Calculated properties

[r²SCAN] cerium-doped Zn2SnO4 (P4122) with Ce substituting on 3.12% of Zn sites (7.7×10²⁰ cm⁻³), periodic array of neutral dopants, site beside 4 O, at the undoped r2SCAN lattice, no spin-orbit coupling (remark: not checked against measurements; the relaxation didn't fully converge; one dopant per cell can't show mixed charge states): number of free electrons per dopant atom = 1
[HSE06 ΔSCF on r²SCAN+rVV10 geometries] amorphous Al2O3 with a surface OH density of 7.2 nm⁻², N atom (bonded to 2 C and Zr, and to Al of the surface) of intact adsorbed ZrCp(NMe2)3, coverage 0.45 per nm² (remark: not checked against measurements; one small patch, and a learned potential made the glass; the surface is metastable, as it has a lower form; at best metastable, as a reacted form is lower; a bond of the surface opens): ΔBE N 1s vs. isolated ZrCp(NMe2)3 molecule (N bonded to 2 C and Zr, 3-atom average) = 0.87 eV
[GGA-PBEsol] Cu at the Ir(111)/α-quartz SiO2(0001) coincidence interface with O-terminated SiO2, one solute atom per 0.83 nm², matched at 13:4 surface cells, rotated by 13.9°, SiO2 strained by -0.4% and -0.4% (remark: the same calculation in r2SCAN missed its lab check; an idealized interface, with no sites tried inside the SiO2; the partner has distorted; may depend strongly on the coverage; the fracture surfaces are metastable; the bare oxygen-rich face may have a lower form): ΔW_sep per solute atom (Rice-Wang), solute on the Ir fracture surface, negative for embrittlement = 0.42 eV
[r²SCAN+rVV10] α-cristobalite SiO2(101) surface with a single-silanol density of 4.9 nm⁻², reaction O-Ni(acac)* + H2O → O-Ni(OH)* + Hacac (co-reactant's ligand exchange; following O-H* + Ni(acac)2 → O-Ni(acac)* + Hacac; the grafted Ni is bonded to one O and one OH of the surface), 1.63 nm² cell (remark: the saddle may be that of another motion): d(Ni–O) at the TS (bond formed) = 1.98 Å, TS bond distance H-O, shorter of the two bonds formed in the reaction = 0.97 Å, distance between H and O at the transition state, the longer of two bonds the reaction forms = 1.31 Å, TS bond length of the shorter of the two O–H bonds that are cleaved = 1.11 Å, transition-state interatomic distance of the O–H bond broken in the reaction, larger of two values = 4.21 Å, TS bond length of the shorter of the two Ni–O bonds that are cleaved = 1.99 Å
[r²SCAN on r²SCAN+rVV10 geometries] Si(100)-(2×1):H with H–Si–Si–H dimers, C atom (in C6H14O3V; bonded to H, O and 2 C; one of 2 alike) of the adsorbed product of the step Si-H* + VO(OiPr)3 → Si-VO(OiPr)2* + iPrOH, coverage 0.85 per nm² (remark: the product may have lower forms): atoms-in-molecules (AIM) charge on C in the ground state = 0.55 e, atoms-in-molecules (AIM) charge on C with the core vacancy present and its charge counted = -0.56 e, ΔN_Bader of the adsorbate (core-hole state minus ground state, overestimates charge transfer) = 0.23
[B2GP-PLYP-D3(BJ)//ωB97X-D3(BJ)] gaseous W(CO)4(py), name: tetracarbonyl(pyridine)tungsten (remark: not checked against measurements): VIE = 7.36 eV, adiabatic ionization energy (AIE) = 7.18 eV, vertical electron affinity = 1.17 eV, EA_ad = 1.48 eV, vertical electron detachment energy of the anion = 1.65 eV
[rev-vdW-DF2] Ge(100)-(2×1), with one SH and one H on each dimer, and every SH on the same side of the row, band of the Ge-S stretch of SH bonded to Ge (4 modes per cell), 1.3 nm² cell (remark: not checked against measurements): IR intensity per cell with the field normal to the surface = 18 km/mol
[r²SCAN] amorphous indium-zinc oxide (2:1 In:Zn), In atom (bonded to 6 O; 3.91 Å from the defect) at an O vacancy with one H 3.3 Å away (charge -1; as H on metal; the missing O was bonded to 3 In and 1 Zn; the metals nearest to the vacant site are In at 1.8 Å, In at 1.9 Å, In at 2.0 Å, In at 3.4 Å and In at 3.5 Å) (remark: such values missed their lab check, which had only other elements; a learned potential made the glass; metals trap two of the electrons, and in HSE06 such forms are almost never as stable as charge +1): nuclear quadrupole interaction constant C_Q(¹¹⁵In) = -164 MHz, quadrupolar asymmetry parameter ηQ = 0.68
[PBEsol ΔSCF on r²SCAN+rVV10 geometries] fluorinated bixbyite Y2O3(111) at a bridging F coverage of 3.1 nm⁻², F atom (in C5HF6O2; bonded to C; 3.2 Å above the adsorbate-free surface's top heavy atom; one of 3 alike) of reacted hexafluoroacetylacetone (enol) (split into C5HF6O2 (on Y) and H (on O)), coverage 0.52 per nm² (remark: not checked against measurements; other products may be lower): ΔEB(F 1s) vs. F bonded to C in gas-phase Hhfac, mean of 3 alike atoms = -1.24 eV
[BEEF-vdW on rev-vdW-DF2 geometries] bare WC(0001), ending in W, ordered monolayer of the phosphonic acid C6H7O3P (R-PO(OH)2 → RPO3H* + ½ H2, R = phenyl), 3.42 molecules per nm², 1 per cell (remark: this kind of calculation missed its lab check; such changes were mostly too negative): work function shift relative to the uncoated surface = -2.65 eV
[a mean-field microkinetic model on optB88-vdW//rev-vdW-DF2 (worse than guessing on published processes)] ZrSi2 thermal ALD on ZrSi2(021), Si-terminated (axes c < a < b), Zr(N(CH3)2)4 dose followed by SiH2Cl2 dose, doses: 10 Pa for 2 s then 100 Pa for 10 s, with 5 s purges (remark: this model missed its lab check; growth from the precursor alone may be false; the model has no sink for the precursor's carbon, so any that stays limits growth; some by-products' volatility is assumed; saturation is unsure, as dense layers rebuild the surface; self-limited growth, off the film's composition, with solid C favoured): net Si deposition per ALD cycle at 200 °C = 0.36 atoms/nm², net Zr deposition per ALD cycle at 200 °C = 0.35 atoms/nm²
[r²SCAN+rVV10] hexagonal BN (P63/mmc, no. 194), layered hexagonal structure, in tension along [2-1-10], other stresses relaxed: volume change at 1% tensile strain = 0.8 %, volume change at 2.5% tensile strain = 1.9 %, volume change at 5% tensile strain = 3.6 %, volume change at 7.5% tensile strain = 6.0 %, volume change at 10% tensile strain = 7.8 %, volume change at 12.5% tensile strain = 9.2 %
[rev-vdW-DF2] CH2CHCH2 adsorbed on N/Ti-terminated TiN(100): shortest C-Ti distance (adsorbate C, surface Ti) = 2.41 Å, d_max(C-H) within the adsorbate = 1.10 Å, intra-adsorbate C–C bond length = 1.40 Å
[r²SCAN] zinc-blende AlAs (F-43m), vacancy of Al, net spin 1 μB at charge -2 and 0 μB at charge -3: mass-weighted lattice relaxation ΔQ between the -2 and -3 charge states = 2.95 amu^½ Å, maximum atomic displacement between charge states -2 and -3 = 0.24 Å
[HSE06 at r²SCAN's lattice] β-SiC, boron–carbon defect pair (B_Si–C_Si), 3C polytype, charge +1, Cs symmetry (remark: the structure may be metastable in r2SCAN): d_min(C–C) at the defect = 1.482 Å, average B–C bond length over 3 bonds to the defect B = 1.631 Å
[ωB97X-D3(BJ)] gaseous Hf(OMe)4(NMe3), name: tetramethoxo(trimethylamine)hafnium: shortest distance from the central hafnium atom to a ligand oxygen atom = 1.940 Å, longest Hf–O distance from the central atom to a ligand = 1.983 Å, r(Hf-N) = 2.433 Å, smallest angle subtended at hafnium by its nitrogen and oxygen neighbours = 82 °, largest N–Hf–O bond angle = 180 °, smallest ∠(O–Hf–O) = 98 °
[ωB97M-V/SMD//B3LYP-D4] cleavage of the B–O bond in the borosilicate glass model cluster BF2–OSi(OH)3 by aqueous F⁻, 3 further explicit waters, etchant at 1 mol/L, associative path (remark: this method missed its lab check; no saddle was found, so a constrained structure stands in for it): G_rel of the B–O bond-forming, H-transfer transition state TS1 (25 °C, zero at separated reactants) = 8.7 kJ mol⁻¹
[r²SCAN] amorphous In-Ga-Zn-O (In:Ga:Zn = 2:1:1), O atom (bonded to 4 In; 2.60 Å from the defect) at interstitial H (charge +1; as a hydroxyl; nearest metals In at 2.5 Å, In at 2.5 Å, Ga at 2.5 Å, Ga at 2.5 Å and In at 2.9 Å) (remark: such values missed their lab check; a learned potential made the glass): ¹⁷O quadrupolar coupling constant C_Q = 3.19 MHz, quadrupolar asymmetry parameter ηQ = 0.76
[r²SCAN+rVV10] β-Si3N4(0001) (6.0 NH2/nm², 6.0 NH/nm²), C atom (in a molecule with no bond to the surface; bonded to 2 O and C) of intact adsorbed EtCOOH, coverage 0.67 per nm²: shortest C–O bond = 1.22 Å, length of the longest carbon–oxygen bond = 1.32 Å, length of the C–C bond = 1.51 Å, vertical distance above the highest heavy atom of the adsorbate-free surface = 2.4 Å
[HSE] monoclinic HfO2 (P21/c), Si on Hf's site next to Si on Hf's site, charge +1, spin 1/2, about C1 symmetry, nucleus: O with 3 Hf at 2.02 to 2.17 Å, 4.8 Å from the atom with the most spin: principal component of A(¹⁷O) with the smallest absolute value = -0.51 MHz, ¹⁷O A-tensor eigenvalue of intermediate magnitude = -0.62 MHz, ¹⁷O A-tensor eigenvalue of largest magnitude = -11.2 MHz, A_iso^core(¹⁷O) = 2.82 MHz
[r²SCAN ΔSCF on HSE06 geometries] SiO2 on the polar faces of GaN, N atom (bonded to 1 Si at 1.88 Å and 3 Ga at 1.89 to 1.97 Å; bonded to the added Si; 1.6 Å into the GaN from the interface at the Ga face (0001) of GaN) at a Ga dangling bond (backed by three N) with Si in place of the Ga (charge 0; 0.6 Å into the GaN from the interface at the Ga face (0001) of GaN) in a stack (remark: atoms' shifts narrowly missed their lab check; one small model of the interface): N 1s core-level shift relative to the same atom in the defect-free structure = 0.14 eV
[harmonic transition-state theory on optB88-vdW//rev-vdW-DF2] reaction Al(Me-amd)I* → AlI* + Me-amd* on Al-terminated NiAl(100), Me-amd: N,N'-dimethylacetamidinate (remark: the same calculation in rev-vdW-DF2 missed its lab check on barriers; a lower minimum than the products' lies just after the saddle): log10(k_rev/s⁻¹) at 300 °C, per site at unit coverages = 5.8
[RPBE//rev-vdW-DF2] the reaction CH2CCHC* → CHCCHC* + H* on Rh(100): activation energy from the adsorbed reactant = 0.28 eV
[HSE] cubic MgO (Fm-3m, no. 225), fluorine–vacancy defect pair (F_O–V_Mg), charge 0, spin 1/2, about C4v symmetry, nucleus: O with 5 Mg at 2.01 to 2.06 Å, 3.06 Å from the atom with the most spin, mean of 4 alike (remark: HSE06, which gave the structure, may spread the hole too far): Np↑ − Np↓ in the atom's PAW sphere = 0.023 electrons